Simulation summary

SrCuAgSnSSe₃ in P1, #1 by MACE-MPA-0 (machine-learned potential) => ΔHf -0.7 eV atom⁻¹
CrRh₄ in I4/m, #87 by rMS-RPBEl => net magnetization 0.4 μB/atom
CoCuCrS₄ in P222, #16 by PBEsol+SOC => net magnetization 0.3 μB/atom
SnH in R-3m by CAM-B3LYP (remark: doubtful) => calculated direct band gap 2.710 eV
Tl4ICl3 in Cm by rVV10 => bulk modulus B 20 GPa
MoNi₂Al₃ in P4/mmm, #123 by DFT-PBEsol (remark: without LO-TO splitting) => ω_max(Γ) 353 1/cm
ScAgZn2 in Fm-3m by DFT (LDA) (remark: without LO-TO splitting) => ω_max(Γ) 257 1/cm
Ni₂GaSb in P-6m2, #187 by hybrid DFT (HSE06) => electronic density of states near the Fermi level (within about 0.2 eV) 0.376 states/eV per atom, mean magnitude of the group velocity on the Fermi surface 8.902 10⁵ m/s
Mg₃ZnO₄ in Pm-3m, #221 by hybrid DFT (HSE06) => calculated band gap 4.1 eV
LiTaIrGa in F-43m, #216 by DFT-PBEsol => volume per atom 14 Å³ per atom
CuGeNS in P6₃mc, #186 by DFT-PBEsol => electronic density of states near the Fermi level (within about 0.2 eV) 0.185 states/eV per atom
In₂AlP₂Sb in Cm, #8 by PET-OMat-S (machine-learned potential) => bulk modulus B 55 GPa
Zr₃Ta₂AlC₂ in P3m1, #156 by DFT-PBEsol => ΔHf -0.5 eV atom⁻¹
In₂GaBSb₂As₂ in Pmm2, #25, on the lattice of In2GaBSb2P2 by DFT (r2SCAN) => avg. NN distance rNN 2.381 Å, As-site bond distance averaged over the first neighbor shell 2.421 Å
KNaLi2Be4Sb3P in Cm by PET-OMAD-S (machine-learned potential) => bulk modulus B 40 GPa
In₃AuP₄ in I-42m, #121 by DFT-PBEsol (remark: doubtful: the cell is unstable against strain in DFT) => elastic stiffness coefficient c11 64.31 GPa, elastic stiffness coefficient c12 80.26 GPa, elastic stiffness coefficient c13 64.67 GPa, elastic stiffness coefficient c33 95.27 GPa, elastic stiffness coefficient c44 23.06 GPa
Sr₂In₂PAs in P-6m2, #187 by DFT (r2SCAN) => electronic density of states near the Fermi level (within about 0.2 eV) 0.579 states/eV per atom
Hf2AlSi2 in Immm by DFT-PBEsol => bulk modulus B 147 GPa
SrCuPtGa2 in I-4m2 by optB88-vdW => electronic density of states near the Fermi level (within about 0.2 eV) 0.509 states/eV per atom
Cs₂TlInCl₄ in P2/m, #10 by DFT (r2SCAN) => me* 0.51 m_e
Ta₈Ir in I4/mmm, #139 by optB88-vdW => calculated band gap 0.0 eV
V3W5 in Im-3m, -1.5% biaxial strain in the (110) plane by DFT (r2SCAN) => ρ 15.22 g/cm^3, avg. NN distance rNN 2.640 Å, shortest W–neighbor distance in the first coordination shell 2.640 Å, longest W bond length in the first coordination shell 2.697 Å, (110) out-of-plane strain 1.635 %
KBrCl₂ in P6₃/mmc, #194 by G0W0+BSE => binding energy of the first direct exciton 3.078 eV, index of refraction n at a wavelength of 589 nm accounting for electron-hole attraction 1.645
KNa2POS3 in Cm, at 0.5 GPa by DFT (r2SCAN) => longest P bond length in the first coordination shell 1.531 Å, volume strain εV -1.996 %